H_i[0] in ordered In0.375Ga0.625N (Cm) (32-atom cell, from the pure elements) was studied in WC (remark: doubtful: it includes the strain energy of another functional's geometry), where its ΔEf equals 1.6 eV.
A (110) film of CaYIr (about 7 Å thick, with Mg for the outermost Ca) was studied in vdW-DF2, where its near-Fermi-level density of states (DOS, window half-width ≈ 0.2 eV) equals 0.494 states/eV per atom.
The (101) surface of La2Ni2Ag (P4/mbm) (8.5 Å film) was studied in HSE06 (remark: doubtful: it includes the strain energy of another functional's geometry), where its surface energy γ equals 1.0 J/m^2.
Within LDA, the (110) face of In3AuTi4 (P4/mmm) (10.4 Å film) is found to have an E_vac − EF of 4.1 eV.
Pd_Rh (14-fold site) in Rh5FeTi2B2 (P4/mbm) (1 in 20) was studied in r2SCAN, where its near-Fermi-level density of states (DOS, window half-width ≈ 0.4 eV) equals 0.641 states/eV per atom and its largest atomic spin magnetic moment equals 3.380 Bohr magnetons.
Pt5PdTe4S8 (P1) was studied in BEEF-vdW (remark: doubtful: it includes the strain energy of another functional's geometry), where its energy of mixing ΔE_mix (reference states: Pt5PdS12 and Pt5PdTe12, both in space group C2/m) equals 38.30 meV per atom.
Within HSE06, a (110) surface slab of Rh4RuHf5 (about 9 Å thick, with Co for the outermost Rh) is found to have a calculated electronic band gap of 0.0 eV.
Al_Pt in ZnPtHfMg (F-43m) (25% Al) was studied in r2SCAN, where its near-Fermi-level density of states (DOS, window half-width ≈ 0.4 eV) equals 0.308 states/eV per atom.
Within r2SCAN, Re_In in Bi2Te3-type indium(III) telluride (1 in 14) (remark: doubtful: it includes the strain energy of another functional's geometry) is found to have a substitution energy of 1.6 eV.
A two-dimensional (2D) nanosheet of SnPS3 (R-3) (1 layer) was studied in rev-vdW-DF2, where its cleavage energy equals 0.3 J/m^2.
Rh_Si in beta-yttrium disilicate (1 in 6) was studied in B1WC, where its calculated largest gap near EF equals 2.305 eV, its calculated ε(lowest unoccupied) − ε(highest occupied) equals 2.305 eV, its total spin moment per cell equals 1 Bohr magnetons and its largest atomic spin magnetic moment equals 0.577 Bohr magnetons.
Si_Al (next to 4 As) in AlIn2PAs2 (P1) (1 in 4) was studied in r2SCAN, where its a-axis length equals 4.182 Å, its cell length b equals 7.220 Å, its c equals 11.00 Å, its mean dopant-site bond length (CN = 4) equals 2.422 Å and its relative change in volume per atom equals 0.391 %.
The (001) face of UPO4Cl (Cmcm) (3.5 Å film) was studied in HSE06 (remark: doubtful: it includes the strain energy of another functional's geometry), where its surface energy γ equals 0.6 J/m^2.
Within r2SCAN, V_Ba[0] (site 2 of 2) in PbTi2Ba3O9 (Amm2) (30-atom cell, from the pure elements) is found to have a ΔEf of 10.2 eV.
Within HSE06, Cu2UGe2 (I4/mmm) is found to have a calculated electronic band gap of 0.0 eV. Experimentally, Cu2UGe2 (I4/mmm) has a band gap of 0 eV (ThCr2Si2 type, a metal, no gap).
Within HSE06, Sr_K in Sc2K2As2O (I4/mmm) (1 in 10) is found to have a calculated largest gap near EF of 0.616 eV and a calculated ε(lowest unoccupied) − ε(highest occupied) of 0.000 eV.